Computed values

According to r2SCAN on r2SCAN+rVV10 geometries, a surface Mo atom (bonded to 10 Mo, and to C and Si of the adsorbate; 0.2 Å above the adsorbate-free surface's top heavy atom; one of 2 alike) beside reacted SiMe3F (split into C2H6FSi (on Mo) and CH3 (on Mo)) on clean (110) surface of molybdenum (surface concentration Γ = 0.89 nm⁻²) (remark: other products may be lower) has a net Bader charge of the molybdenum atom in the ground state of 0.27 e, a Bader charge of Mo with the core hole (hole charge included) of -0.21 e and an initial-state ΔBE(Mo 3d5/2) range across like atoms (max − min) of 0.06 eV.